First-principles data

Compound & Symmetry & System & measured & Functional & Remark & Result \\
\hline
Ti2Mo2SeTe7 & P3m1 & - & - & r2SCAN+SOC & - & near-Fermi-level density of states (DOS, window half-width ≈ 0.4 eV) 0.320 states/eV per atom \\
Ta-Pd-Al compound TaPd$_{5}$Al & P4/mmm, No. 123 & neutral He interstitial defect (He$_{\mathrm{i}}$), simulation box of 28 atoms & - & PBEsol & - & near-Fermi-level density of states (DOS, window half-width ≈ 0.4 eV) 0.461 states/eV per atom \\
Mn$_{3}$N$_{2}$ (manganese(II) nitride) & I4/mmm, No. 139 & Se incorporated on the N sublattice (Se$_{\mathrm{N}}$), site fraction 1/16 & - & r2SCAN & - & near-Fermi-level density of states (DOS, window half-width ≈ 0.4 eV) 0.298 states/eV per atom; spin polarisation of the electronic states near the Fermi level 1.14 %; total spin magnetic moment of the cell 0.437 μB; highest spin magnetic moment among all atomic sites 3.870 μB \\
V6RuPd & Pm-3 & - & - & WC & - & near-Fermi-level density of states (DOS, window half-width ≈ 0.4 eV) 0.980 states/eV per atom \\
B2 CuPd & - & Ta incorporated on the Cu sublattice (Ta$_{\mathrm{Cu}}$), site fraction 1/16 & - & PBEsol & - & near-Fermi-level density of states (DOS, window half-width ≈ 0.4 eV) 0.479 states/eV per atom \\
SrPt5 & P6/mmm & Co substituting for Pt (6-fold site), 1 in 30 & - & PBEsol & - & near-Fermi-level density of states (DOS, window half-width ≈ 0.4 eV) 0.750 states/eV per atom; spin polarisation of the electronic states near the Fermi level -9.57 %; highest spin magnetic moment among all atomic sites 1.730 μB \\
Ti2Sn & P63/mmc & Y substituting for Sn, 1 in 12 & - & SOGGA11 & doubtful: the average over energy may be far from the value at the Fermi level itself, and can even change the other way & near-Fermi-level density of states (DOS, window half-width ≈ 0.4 eV) 1.027 states/eV per atom \\
Sc3RhIn3Sn2 & P31m & neutral Rh-on-Sc antisite, 27-atom cell & - & LDA & - & near-Fermi-level density of states (DOS, window half-width ≈ 0.4 eV) 0.445 states/eV per atom \\
ScTeSe & Cmcm, No. 63 & P incorporated on the Te sublattice (P$_{\mathrm{Te}}$), dopant: P, 25% & - & HSE06 & - & near-Fermi-level density of states (DOS, window half-width ≈ 0.4 eV) 0.112 states/eV per atom \\
hafnium titanium carbide (Hf$_{5}$Ti$_{2}$C$_{7}$) & P-1, No. 2 & neutral Ti on the Hf site (Ti$_{\mathrm{Hf}}$) (site 1 of 3), simulation box of 42 atoms & - & vdW-DF3-opt2 & - & near-Fermi-level density of states (DOS, window half-width ≈ 0.4 eV) 0.159 states/eV per atom \\
Sn$_{3}$HgSbAs & P2$_{1}$/m, No. 11 & - & - & HISS & - & near-Fermi-level density of states (DOS, window half-width ≈ 0.4 eV) 0.387 states/eV per atom \\
V$_{3}$Ti$_{4}$C$_{3}$N$_{4}$ & R3m, No. 160 & - & - & AM05 & - & near-Fermi-level density of states (DOS, window half-width ≈ 0.4 eV) 0.503 states/eV per atom \\
Mg-Rh-Au compound Mg$_{2}$RhAu & P4/mmm, No. 123 & - & - & PBEsol & - & near-Fermi-level density of states (DOS, window half-width ≈ 0.4 eV) 0.289 states/eV per atom \\
Mg-Sc-Ag compound MgSc$_{4}$Ag$_{5}$ & P4/mmm, No. 123 & - & - & SOGGA11 & - & near-Fermi-level density of states (DOS, window half-width ≈ 0.4 eV) 0.791 states/eV per atom \\
CaF2-type platinum dialuminide & - & Mo incorporated on the Pt sublattice (Mo$_{\mathrm{Pt}}$), site fraction 1/16 & - & PBEsol & - & near-Fermi-level density of states (DOS, window half-width ≈ 0.4 eV) 0.402 states/eV per atom \\
Zn$_{2}$NiIr$_{2}$FeTa$_{2}$ & P-4m2, No. 115 & Cu incorporated on the Zn sublattice (Cu$_{\mathrm{Zn}}$), site fraction 1/8 & - & SG4 & - & near-Fermi-level density of states (DOS, window half-width ≈ 0.4 eV) 0.497 states/eV per atom \\
Ca-Cu-Ga compound Ca$_{3}$Cu$_{7}$Ga$_{2}$ & C2/m, No. 12 & - & - & LDA & - & near-Fermi-level density of states (DOS, window half-width ≈ 0.4 eV) 0.470 states/eV per atom \\
palladium niobium sulfide (PdNb$_{2}$S$_{6}$) & C2/m, No. 12 & Mo incorporated on the Nb sublattice (Mo$_{\mathrm{Nb}}$), site fraction 1/6 & - & TM & - & near-Fermi-level density of states (DOS, window half-width ≈ 0.4 eV) 0.196 states/eV per atom \\
Pt$_{6}$LaGe$_{3}$Si & P-6m2, No. 187 & Au incorporated on the Pt sublattice (Au$_{\mathrm{Pt}}$) (11-fold site), site fraction 1/18 & - & PBEsol & - & near-Fermi-level density of states (DOS, window half-width ≈ 0.4 eV) 0.415 states/eV per atom \\
Sc-Pt-Zn compound ScPtZn & P31m, No. 157 & - & - & PBEsol & - & near-Fermi-level density of states (DOS, window half-width ≈ 0.4 eV) 0.668 states/eV per atom \\
Mg7AgSi4 & Cm & far pair & - & PBEsol & - & near-Fermi-level density of states (DOS, window half-width ≈ 0.4 eV) 0.278 states/eV per atom \\
Ta3NbN5 & Cm & - & - & r2SCAN & - & near-Fermi-level density of states (DOS, window half-width ≈ 0.4 eV) 0.186 states/eV per atom; mixing enthalpy with respect to I4/m Ta$_{4}$N$_{5}$ and I4/m Nb$_{4}$N$_{5}$ -9.393 meV per atom \\
Co-Ga compound Co$_{8}$Ga & I4/mmm, No. 139 & - & - & vdW-DF2 & - & near-Fermi-level density of states (DOS, window half-width ≈ 0.4 eV) 1.027 states/eV per atom; spin polarisation of the electronic states near the Fermi level -56.18 %; highest spin magnetic moment among all atomic sites 1.466 μB \\
Mn-Co-Sn compound MnCo$_{2}$Sn & P4/mmm, No. 123 & - & MnCo2Sn (L2_1, Fm-3m): ordered moment = 3.6 μB (for Mn) & r2SCAN & - & near-Fermi-level density of states (DOS, window half-width ≈ 0.4 eV) 0.732 states/eV per atom; spin polarisation of the electronic states near the Fermi level -11.42 %; highest spin magnetic moment among all atomic sites 3.485 μB \\
Mg-Zr-Ti compound Mg$_{2}$Zr$_{2}$Ti & I4/mmm, No. 139 & - & - & HSE12s & - & near-Fermi-level density of states (DOS, window half-width ≈ 0.4 eV) 0.564 states/eV per atom \\
Be-Hf compound Be$_{17}$Hf$_{2}$ & R-3m, No. 166 & neutral Be vacancy defect (Vac$_{\mathrm{Be}}$) (10-fold site), simulation box of 38 atoms & - & r2SCAN+SOC & - & near-Fermi-level density of states (DOS, window half-width ≈ 0.4 eV) 0.172 states/eV per atom \\
SnTaS$_{3}$Se & P3m1, No. 156 & N incorporated on the S sublattice (N$_{\mathrm{S}}$) (site 2 of 3), site fraction 1/12 & - & r2SCAN-L & - & near-Fermi-level density of states (DOS, window half-width ≈ 0.4 eV) 0.423 states/eV per atom \\
Ti-Au-Cu compound TiAu$_{2}$Cu & P4/mmm, No. 123 & Pt incorporated on the Au sublattice (Pt$_{\mathrm{Au}}$), site fraction 1/16 & - & HSE06 & doubtful: the cells may differ in a second way, such as a distortion that only some of them made, so their differences needn't come from the stated change & near-Fermi-level density of states (DOS, window half-width ≈ 0.4 eV) 0.376 states/eV per atom; spin polarisation of the electronic states near the Fermi level 12.62 %; total spin magnetic moment of the cell 8.055 μB; highest spin magnetic moment among all atomic sites 0.851 μB \\
Ge$_{3}$Sb$_{2}$Se$_{3}$Te$_{3}$ & P1, No. 1 & neutral O interstitial defect (O$_{\mathrm{i}}$), simulation box of 33 atoms & - & HSE06 & - & near-Fermi-level density of states (DOS, window half-width ≈ 0.4 eV) 0.207 states/eV per atom \\
ZrRuNiIn & F-43m & Sc substituting for Zr, 1 in 8 & - & PBEsol & - & near-Fermi-level density of states (DOS, window half-width ≈ 0.4 eV) 0.638 states/eV per atom \\
Mo3N2 & C2/c & neutral Mo interstitial, 30-atom cell & - & optPBE-vdW & - & near-Fermi-level density of states (DOS, window half-width ≈ 0.4 eV) 0.533 states/eV per atom \\
Nb2Ru3Ni3Al4 & P1 & neutral Al vacancy (next to 5 Al, 1 Nb, 4 Ni and 4 Ru), 36-atom cell & - & PBEsol & doubtful: it relaxed to a cell whose proportions differ from the given one's by over 8% & near-Fermi-level density of states (DOS, window half-width ≈ 0.4 eV) 0.540 states/eV per atom \\